Compound; Space group; System; Theory; Remark; Surface energy γ [J m⁻²]
(201)-oriented Cr3B2 surface; P4/mbm; -; r2SCAN; -; 2.97
(10-14)-oriented Ba3Mo2O9 surface; R-3c; -; r2SCAN; -; 0.59
(10-13)-oriented Ni3Sn-type UPt3 surface; -; -; PBEsol; -; 1.77
(111)-oriented CaAlSiN3 surface; Cc; -; r2SCAN; may be polar; 2.21
C15 LaNi2; Fd-3m; (110) surface, no spin; r2SCAN; perhaps lowered by a distortion; 1.01
(105)-oriented Co5SiB2 surface; I4/mcm; -; r2SCAN; -; 2.55
(110)-oriented Pt9As8 surface; Fm-3m; -; r2SCAN+rVV10; -; 1.19
(21-31)-oriented PaNi5 surface; P6/mmm; -; r2SCAN; -; 2.22